Simulation summary

| Crystal | Space group | Case | Functional | Remark | Result |
|---|---|---|---|---|---|
| Au1 Ta1 | P4/nmm | - | r2SCAN | - | lowest Γ-point phonon frequency excluding acoustic modes (imaginary reported as negative) 86.80 cm^-1 |
| Al2 Ge4 O11 | P-1 | - | rVV10 | - | lowest Γ-point phonon frequency excluding acoustic modes (imaginary reported as negative) 63.03 cm^-1 |
| Ca6 Se8 Zr1 | Fm-3m | +1.2% biaxial strain in the (111) plane | r2SCAN | - | lowest Γ-point phonon frequency excluding acoustic modes (imaginary reported as negative) 77.51 cm^-1; mean clamped-ion dielectric constant 5.305; n_avg (long-wavelength limit, mean over directions) 2.303 |
| La2 Mg1 O6 Sn1 | R-3 | - | LDA | - | lowest Γ-point phonon frequency excluding acoustic modes (imaginary reported as negative) -56.73 cm^-1; mean clamped-ion dielectric constant 4.667; n_avg (long-wavelength limit, mean over directions) 2.160; birefringence (ne − no) -0.081 |
| Ba1 Rh2 Zn1 | R-3m | - | HSE06 | - | lowest Γ-point phonon frequency excluding acoustic modes (imaginary reported as negative) 41.66 cm^-1 |
| Al1 Ga2 Y4 | R-3m | - | HSE06 | - | lowest Γ-point phonon frequency excluding acoustic modes (imaginary reported as negative) 79.89 cm^-1 |
| S4 Se2 Sn2 Zr1 | P3m1 | - | HSE06+D3(BJ) | - | lowest Γ-point phonon frequency excluding acoustic modes (imaginary reported as negative) 27.11 cm^-1 |
| Hf1 Lu2 O5 | Cmcm | - | PET-MAD-S 1.6 (machine-learned potential) | - | lowest Γ-point phonon frequency excluding acoustic modes (imaginary reported as negative) 71.89 cm^-1; lattice thermal conductivity at 300 K, averaged over x, y and z 8.101 W/(m·K); average lattice thermal conductivity of the isotopically pure crystal at 300 K 8.109 W/(m·K) |
| ZnO2 | Pa-3 | +1% biaxial strain in the (110) plane | r2SCAN+D4 | - | lowest Γ-point phonon frequency excluding acoustic modes (imaginary reported as negative) 129.9 cm^-1; mean clamped-ion dielectric constant 3.796; n_avg (long-wavelength limit, mean over directions) 1.948 |
| Ba2 Bi1 K1 O5 | Immm | -3% biaxial strain in the (010) plane | PBEsol | - | lowest Γ-point phonon frequency excluding acoustic modes (imaginary reported as negative) -52.77 cm^-1; mean clamped-ion dielectric constant 4.279; n_avg (long-wavelength limit, mean over directions) 2.068 |
| ZrRuTe | F-43m | - | WC | - | lowest Γ-point phonon frequency excluding acoustic modes (imaginary reported as negative) 188.6 cm^-1 |
| As2 Bi1 Cs1 Zn4 | P4/mmm | +1% uniaxial strain along [001] | HSE06 | - | lowest Γ-point phonon frequency excluding acoustic modes (imaginary reported as negative) -38.98 cm^-1 |
| Al1 C2 Mo1 Ti2 | P3m1 | - | PBEsol | - | lowest Γ-point phonon frequency excluding acoustic modes (imaginary reported as negative) 71.75 cm^-1; phonon-induced electrical resistivity parallel to the basal plane at 300 K 31.89 μΩ-cm; e-ph resistivity at 300 K (I ∥ c) 85.14 μΩ-cm; electron-phonon mass enhancement parameter λ 0.303; electronic MFP λe (T = 300 K) 5.996 nm |
| ZrCoNiSi2 | I-4m2 | - | SevenNet-0 (machine-learned potential) | - | lowest Γ-point phonon frequency excluding acoustic modes (imaginary reported as negative) 123.3 cm^-1 |
| AuAlSnS4 | I-4 | - | HSE06 | - | lowest Γ-point phonon frequency excluding acoustic modes (imaginary reported as negative) 20.76 cm^-1 |
| K1 Se2 Y1 | P-3m1 | - | r2SCAN+D3(BJ) | - | lowest Γ-point phonon frequency excluding acoustic modes (imaginary reported as negative) 88.39 cm^-1; mean clamped-ion dielectric constant 4.913; n_avg (long-wavelength limit, mean over directions) 2.217; birefringence (ne − no) -0.280 |
| Mo1 Ta1 W2 | C2/m | - | SevenNet-l3i5 (machine-learned potential) | - | lowest Γ-point phonon frequency excluding acoustic modes (imaginary reported as negative) 108.2 cm^-1 |
| Al3 Co2 Cu1 | Cmmm | - | r2SCAN | - | lowest Γ-point phonon frequency excluding acoustic modes (imaginary reported as negative) 95.81 cm^-1 |
| ordered Ga0.4Al0.6N | R3m | - | SG4 | - | lowest Γ-point phonon frequency excluding acoustic modes (imaginary reported as negative) 103.1 cm^-1 |
| C3 Ge1 Si4 | I-42m | - | r2SCAN | - | lowest Γ-point phonon frequency excluding acoustic modes (imaginary reported as negative) 226.2 cm^-1 |
| ordered Ta0.5Nb0.5Co3Al2 | I4/mmm | -1.5% biaxial strain in the (001) plane | PBEsol | - | lowest Γ-point phonon frequency excluding acoustic modes (imaginary reported as negative) 105.0 cm^-1 |
| InGaPSb | P3m1 | - | MACE-MPA-0 (machine-learned potential) | - | lowest Γ-point phonon frequency excluding acoustic modes (imaginary reported as negative) 50.92 cm^-1 |
| tetradymite-type Sb2SeTe2 | - | +4.5% shear strain between [1-100] and [0001] | optPBE-vdW | - | lowest Γ-point phonon frequency excluding acoustic modes (imaginary reported as negative) 40.49 cm^-1 |
| Au2 In1 Sb1 | R-3m | +0.8% uniaxial strain along [1-100] | r2SCAN | - | lowest Γ-point phonon frequency excluding acoustic modes (imaginary reported as negative) 79.55 cm^-1 |
| MnAl | P4/mmm | - | r2SCAN | doubtful | lowest Γ-point phonon frequency excluding acoustic modes (imaginary reported as negative) 304.6 cm^-1 |
| Br1 Ga1 I2 | Cm | - | BEEF-vdW | - | lowest Γ-point phonon frequency excluding acoustic modes (imaginary reported as negative) 29.69 cm^-1 |
| ordered Hf0.5Ti0.5PtW | Imm2 | on the lattice of HfTiNi2W2 | PET-OMat-S (machine-learned potential) | - | lowest Γ-point phonon frequency excluding acoustic modes (imaginary reported as negative) -41.11 cm^-1 |
| Rh2 Sc3 Zn1 | P4/mmm | - | MACE-MPA-0 (machine-learned potential) | - | lowest Γ-point phonon frequency excluding acoustic modes (imaginary reported as negative) 86.48 cm^-1 |
| cubic potassium tantalum oxide | - | +2.4% shear strain between [110] and [001] | PBEsol | - | lowest Γ-point phonon frequency excluding acoustic modes (imaginary reported as negative) 27.31 cm^-1 |
| ZrAl3-type Pd3In | I4/mmm | +2% biaxial strain in the (100) plane | PBEsol | - | lowest Γ-point phonon frequency excluding acoustic modes (imaginary reported as negative) 89.73 cm^-1 |
| ordered In0.25Ga0.5Al0.25As | Amm2 | - | r2SCAN | - | lowest Γ-point phonon frequency excluding acoustic modes (imaginary reported as negative) 50.95 cm^-1; lattice thermal conductivity at 300 K, averaged over x, y and z 22.55 W/(m·K); average lattice thermal conductivity of the isotopically pure crystal at 300 K 22.76 W/(m·K) |
| ordered Cs0.5Rb1.5Se | P-4m2 | - | SevenNet-l3i5 (machine-learned potential) | - | lowest Γ-point phonon frequency excluding acoustic modes (imaginary reported as negative) 35.61 cm^-1 |